Computed values

1. orthorhombic WMoN2 (#25), (110) surface, 5.0 Å film: PET-OMAD-S (machine-learned potential) specific surface energy 1.85 J/m2
2. monoclinic ZrTiGeSi3 (#5), (100) surface, 10.9 Å film: PBE specific surface energy 1.50 J/m2
3. tetragonal BaH2GeO4 (#122): WC (remark: doubtful: it includes the strain energy of another functional's geometry) formation enthalpy -1.94 eV atom⁻¹
4. monoclinic YSc2In2N5 (#12), (100) surface, 14.0 Å film: HSEsol VBM depth below vacuum 5.22 eV